DFT results

Pd₄Ge₄Se₃S [P1, #1] | SCAN0 (remark: doubtful: it includes the strain energy of another functional's geometry) | ΔE_mix vs. Pca21 PdGeS and Pca21 PdGeSe 6.874 meV/atom